crystal  symmetry  case  theory  valence band maximum below the vacuum level [eV]
(10-10)-oriented trigonal Pb3S2Se surface  P-3m1  film thickness 3.7 Å  DFT (PBEsol)  4.37